Computed values

Task: estimate the r2SCAN+rVV10 result for the reaction GaCl3(g) → GaCl2* + Cl* (dissociative adsorption; GaCl2 goes to the N atom and Cl to the In atom) at two bonded surface atoms (bare In and bare N) on InN(10-10) clean surface (1.61 nm² cell).
Answer: zero-point energy correction to the adsorption energy before reaction 0.04 eV

Q: What does r2SCAN+rVV10 give for the reaction SiCl4 → SiCl3* + Cl* (dissociative adsorption) on bare wurtzite ZnO(10-10) (1.34 nm² cell)?
A: The zero-point energy correction to the adsorption energy before reaction is 0.02 eV and the ΔZPE of reaction from the separated reactants to the product is 0.02 eV.